Mg2Sn2GeO8 in C2/m, neutral O vacancy (next to 1 Ge), 26-atom cell by WC -> calculated width of the largest electronic gap close to EF 1.305 eV, calculated E_LUMO − E_HOMO 1.305 eV
Rb2HgSnTe4 in I-42m, Ca substituting for Rb, 1 in 8 by r2SCAN -> calculated width of the largest electronic gap close to EF 0.497 eV, calculated E_LUMO − E_HOMO 0.000 eV
rhombohedral TaS2 in R-3m, No. 166 by rVV10 -> unit-cell parameter a 3.405 angstrom, cell parameter along the c axis 36.20 angstrom [experimental value: a = 3.34, c = 35.94 Å (delta)]
(100)-oriented tetragonal NbAsO5 surface in P4/n, No. 85, film 9.9 angstroms in thickness by r2SCAN -> ionization potential 7.99 eV
monoclinic ordered Hf0.75Zr0.25O2 in Pm, No. 6, N_O center (site 2 of 8), site fraction 1/16 by PBEsol -> net μ_spin per cell 1 μ_B, maximum local spin moment 0.630 μ_B
(11-20)-oriented rhombohedral SnCdO3 surface in R3c, No. 161, film 11.1 angstroms in thickness by MACE-MPA-0 (machine-learned potential) -> surface energy 1.04 J/m^2
tetragonal Al2Te3 in I41md, No. 109 by vdW-DF-cx (remark: doubtful: it includes the strain energy of another functional's geometry) -> ΔHf -0.38 eV per atom [experimental value: Al2Te3 (phase not stated): formation enthalpy = -78 kcal/mol (298 K, combustion microbomb calorimetry)]
(010)-oriented monoclinic ZrBa2Li2S5 surface in C2/m, No. 12, film 6.0 angstroms in thickness by rVV10 -> ionization potential 4.57 eV
hexagonal La5Sb3 in P63/mcm, No. 193, Bi_Sb center, site fraction 1/12 by PBEsol -> unit-cell parameter a 9.469 angstrom, cell parameter along the c axis 6.535 angstrom, average distance from the impurity site to the 9 nearest atoms 3.389 angstrom, volumetric strain based on volume per atom 0.385 %
(001)-oriented cubic PdSe2 surface, film 9.3 angstroms in thickness by LDA (remark: doubtful: it includes the strain energy of another functional's geometry) -> surface energy 0.73 J/m^2
tetragonal GaPd14Mn in P4/mmm, No. 123, Vac_Pd× center (site 5 of 5), periodic cell with 32 atoms by r2SCAN+rVV10 (remark: doubtful) -> net μ_spin per cell 12.54 μ_B
triclinic BiI2Br in P1, No. 1 by r2SCAN+D3(BJ) (remark: doubtful) -> hole eff. mass (directional harmonic avg.) 1.105 m₀
trigonal Al2Ta3ZrC2 in P3m1, No. 156, Al_i× center, periodic cell with 32 atoms by mBEEF -> average DOS within approximately ±0.4 eV of the Fermi level 0.292 states/eV per atom
BiSO in I4/mmm, (100) surface, 3.9 Å film by HSEsol+SOC -> calculated band gap 2.25 eV
Al3Sc2Ge2, (100) film, ca. 10 Å thick, in the ordered crystal's own setting by mBEEF -> E_vac − EF 4.17 eV
(001)-oriented monoclinic V2Nb2C3 surface in C2/m, No. 12, film 5.0 angstroms in thickness by HSE03 -> calculated band gap 0.00 eV
L21 InCu2Ce, Au_Cu center, site fraction 1/16 by r2SCAN (remark: doubtful) -> electron spin polarization in an energy window around EF 55.80 %, net μ_spin per cell 6.615 μ_B, maximum local spin moment 0.803 μ_B
Hf2Ni2Sn in P42/mnm, (100) surface, 14.0 Å film by r2SCAN -> avg. NN distance rNN 2.582 angstrom, z_max − z_min of the slab's atomic positions 12.72 angstrom, shortest interatomic distance d_min 2.468 angstrom
monoclinic In3P2As in Pm, No. 6, Sb_P center (site 3 of 4), doped with 12.5% antimony by HSE06 -> calculated width of the largest electronic gap close to EF 0.668 eV, calculated E_LUMO − E_HOMO 0.668 eV
RbAgO2 in Cmcm, (100) surface, 4.6 Å film by HSE06 -> E_vac − E_CBM 1.59 eV
tetragonal AlP in P42/mnm, No. 136 by PBEsol -> atomic volume 21.4 Å³ per atom
orthorhombic Ag3Pd13 in Amm2, No. 38, Vac_Pd× center (site 3 of 7), periodic cell with 32 atoms by PBEsol -> average DOS within approximately ±0.4 eV of the Fermi level 1.391 states/eV per atom
Au5Cu7 in C2/m, neutral Cu vacancy (site 1 of 4), 36-atom cell by LDA -> average DOS within approximately ±0.4 eV of the Fermi level 0.293 states/eV per atom
tetragonal ordered Zr0.875Ti0.125N in P4/mmm, No. 123, Vac_Zr× center (site 2 of 3), vs. pure elements, 32 atoms/cell by OFR2 (remark: doubtful: it includes the strain energy of another functional's geometry) -> defect formation energy 3.37 eV
(11-20)-oriented rhombohedral Cr2C surface in R-3m, No. 166, film 6.9 angstroms in thickness by WC (remark: doubtful) -> E_vac − EF 4.03 eV
hexagonal AlSc2 in P63/mmc, No. 194, In_Al center, doped with 25% indium by PBEsol -> average DOS within approximately ±0.4 eV of the Fermi level 1.137 states/eV per atom
BaZn2AlSn in I4mm, In substituting for Al, 1 in 5 by HSE06 -> substitution energy -0.23 eV
shandite-type Pb2Pd3Se2, Ge_Pb center (6-fold site), site fraction 1/8 by TM (remark: doubtful: it includes the strain energy of another functional's geometry) -> substitution energy 0.79 eV
trigonal TiSi2 in P3212, No. 153, Bi_Si center, site fraction 1/18 by SOGGA -> substitution energy 2.16 eV
monoclinic Ag5Pt2 in C2/m, No. 12 by EAM (force field) -> bulk modulus 130 GPa
hexagonal Ga2S3 in P61, No. 169 by DD-RSH-CAM -> calculated width of the largest electronic gap close to EF 3.450 eV, calculated E_LUMO − E_HOMO 3.450 eV [experimental value: Ga2S3 (α): optical gap = 3.42 eV (77 K)]
trigonal FeC6Sn2N6 in P-3, No. 147, sheet, number of layers: 1 by HSE06+D3 -> ionization potential 6.46 eV